Compound & Case & Functional & Remark & Quadrupole coupling C_Q of ⁶⁷Zn [MHz] & Field-gradient asymmetry η \\
\hline
low-density amorphous structure of InGaZnO₄ at 5.24 grams per cubic centimetre & Zn atom (bonded to 4 O at 1.95 to 2.08 Å), pristine structure from quench run 7 & DFT-r2SCAN & such values missed their lab check; a learned potential made the glass & 14.8 & 0.72 \\